Calculated properties

AlGaO<sub>3</sub> [R32, rhombohedral] (for T = 600 K) was studied in r2SCAN meta-GGA, where its phononic part of the thermal conductivity for heat flow along the crystallographic a axis equals 6.5 W/m-K, its κ<sub>L</sub>,b equals 6.5 W/m-K and its c-axis lattice thermal conductivity equals 7.4 W/m-K.